DFT results

## short-circuited oxide capacitor of tetragonal BaTiO3 (001) (P4mm) on SrRuO3(001) and under SrMoO3(001), both electrodes with SrO termination, 17 cation planes thick, ending in TiO2, cubic perovskite SrRuO3 and cubic perovskite SrMoO3 strained to fit the film, abrupt single-domain model, polarized away from the top interface, planes counted from the interface that the polarization points away from
r2SCAN+rVV10 results
remark: not checked against measurements
average cation Bader charge in cation layer 13: 2.29 e
average cation Bader charge in cation layer 14: 1.56 e
average cation Bader charge in cation layer 15: 2.29 e
average cation Bader charge in cation layer 16: 1.56 e
average cation Bader charge in cation layer 17: 2.28 e

## ferroelectric t-KNbO3(001) (P4mm) between (001)-oriented platinum plates with no voltage across them, 16 cation planes, NbO2/KO terminated (bottom/top), fcc Pt electrodes strained to the film, abrupt monodomain model, P pointing toward the top interface, planes counted from the interface P points away from
r2SCAN+rVV10 results
remark: not checked against measurements
average cation Bader charge in cation layer 13: 2.84 e
average cation Bader charge in cation layer 14: 0.83 e
average cation Bader charge in cation layer 15: 2.80 e
average cation Bader charge in cation layer 16: 0.80 e

## short-circuited oxide capacitor of tetragonal BaTiO3 (001) (P4mm) on SrRuO3(001) and under SrVO3(001), both electrodes with SrO termination, 17 cation planes thick, ending in TiO2, cubic perovskite SrRuO3 and cubic perovskite SrVO3 strained to fit the film, abrupt single-domain model, polarized away from the top interface, reached by spontaneous reversal from the opposite polarity, planes counted from the interface that the polarization points away from
r2SCAN+rVV10 results
remark: not checked against measurements
average cation Bader charge in cation layer 13: 2.29 e
average cation Bader charge in cation layer 14: 1.56 e
average cation Bader charge in cation layer 15: 2.29 e
average cation Bader charge in cation layer 16: 1.56 e
average cation Bader charge in cation layer 17: 2.28 e